Simulation summary

At the r2SCAN level, monoclinic Li3Ag2NpS6 [C2/m] shows an average Bader volume of Li of 3.7 Å^3, an average Bader volume of Ag of 17.4 Å^3, an average Bader volume of Np of 17.1 Å^3 and an average Bader volume of S of 26.6 Å^3.
According to r2SCAN, monoclinic SrAgCrSe3 [P21/m] has an average Bader volume of Ag of 18.4 Å^3, an average Bader volume of Sr of 19.1 Å^3, an average Bader volume of Cr of 11.4 Å^3 and an average Bader volume of Se of 29.1 Å^3.
According to r2SCAN, RbClF2 [P63/mmc] has an average Bader volume of Rb of 27.3 Å^3, an average Bader volume of Cl of 30.4 Å^3 and an average Bader volume of F of 15.9 Å^3.
According to r2SCAN, tetragonal Mg9In4 [I4/m] has an average Bader volume of Mg of 11.4 Å^3 and an average Bader volume of In of 47.4 Å^3.
At the r2SCAN level, orthorhombic TiCu2Zn4 [Cmmm] shows an average Bader volume of Ti of 11.2 Å^3, an average Bader volume of Cu of 14.5 Å^3 and an average Bader volume of Zn of 13.8 Å^3.
According to r2SCAN, TiRh6Al5 [Cmmm] has an average Bader volume of Ti of 8.7 Å^3, an average Bader volume of Rh of 21.1 Å^3 and an average Bader volume of Al of 5.3 Å^3.
According to r2SCAN, tetragonal YMg2Ga2 [I4/mmm] has an average Bader volume of Y of 18.4 Å^3, an average Bader volume of Mg of 7.3 Å^3 and an average Bader volume of Ga of 36.4 Å^3.
According to r2SCAN, VW2Cr [P4/mmm] has an average Bader volume of V of 9.8 Å^3, an average Bader volume of W of 17.6 Å^3 and an average Bader volume of Cr of 11.1 Å^3.
At the r2SCAN level, monoclinic La3Ni7Si4 [C2/m] shows an average Bader volume of La of 21.2 Å^3, an average Bader volume of Ni of 14.3 Å^3 and an average Bader volume of Si of 16.4 Å^3.
According to r2SCAN, tetragonal Nb3Mn2Ru [P4/mmm] has an average Bader volume of Nb of 13.9 Å^3, an average Bader volume of Mn of 14.2 Å^3 and an average Bader volume of Ru of 18.3 Å^3.
According to r2SCAN+rVV10, orthorhombic RhGeTe4 [Cmc21] has an average Bader volume of Rh of 18.2 Å^3, an average Bader volume of Ge of 18.6 Å^3 and an average Bader volume of Te of 33.3 Å^3.
According to r2SCAN+rVV10, C8H8O6Zn [C2/c] has an average Bader volume of Zn of 10.4 Å^3, an average Bader volume of H of 3.7 Å^3, an average Bader volume of C of 9.6 Å^3 and an average Bader volume of O of 15.7 Å^3.
According to r2SCAN+U, monoclinic Na3Fe(BO3)(PO4) [P21/m] has an average Bader volume of Na of 8.6 Å^3, an average Bader volume of Fe of 7.9 Å^3, an average Bader volume of B of 1.8 Å^3, an average Bader volume of P of 2.8 Å^3 and an average Bader volume of O of 16.2 Å^3.
According to r2SCAN, CaLaPtCu [Amm2] has an average Bader volume of Ca of 15.0 Å^3, an average Bader volume of La of 24.0 Å^3, an average Bader volume of Pt of 32.2 Å^3 and an average Bader volume of Cu of 25.9 Å^3.
At the r2SCAN level, YCu8Ag3 [R3m] shows an average Bader volume of Y of 14.1 Å^3, an average Bader volume of Cu of 13.0 Å^3 and an average Bader volume of Ag of 17.6 Å^3.
At the r2SCAN level, cubic La4Rh7Bi6 [Im-3m] shows an average Bader volume of La of 21.1 Å^3, an average Bader volume of Rh of 21.0 Å^3 and an average Bader volume of Bi of 25.5 Å^3.